Calculated properties

Formula, Functional, ΔG_seg (bulk → GB) [eV], Solute segregation energy at the strongest trapping site [eV], Solute relaxation volume [Å³]
Cr in Cu at 800 K, DFT (r2SCAN), -0.309, -0.399, 3.878
Be in W at 800 K, DFT (r2SCAN), -1.950, -2.572, -4.615
Mn in Mo at 800 K, DFT (r2SCAN), -0.360, -0.628, -1.767
F impurity in Ta at T = 750 K, DFT (r2SCAN), -1.276, -1.185, 9.694
Sn impurity in Ir at T = 800 K, DFT (r2SCAN), -0.767, -1.068, 4.840
Cu impurity in Ni at T = 600 K, DFT (r2SCAN), -0.135, -0.176, 0.826
O impurity in Mo at T = 900 K, DFT (r2SCAN), -2.682, -2.830, 9.731
Mo impurity in Ni at T = 400 K, DFT (r2SCAN), -0.249, -0.337, 5.105
Al impurity in Ni at T = 650 K, DFT (r2SCAN), -0.144, -0.189, 1.795
Cr in Au at 800 K, DFT (r2SCAN), -0.151, -0.031, -1.856
O impurity in Rh at T = 500 K, DFT (r2SCAN), -1.173, -1.496, 11.909
H in Al at 800 K, DFT (r2SCAN), -0.174, -0.359, 4.234
Nb impurity in Ti at T = 600 K, DFT (r2SCAN), -0.241, -0.323, 1.229
Os in Au at 900 K, DFT (r2SCAN), -0.202, -0.051, -3.233
Mg in Ta at 850 K, DFT (r2SCAN), -0.584, -0.546, 1.429
Ru in Mo at 650 K, DFT (r2SCAN), -0.960, -1.435, -1.913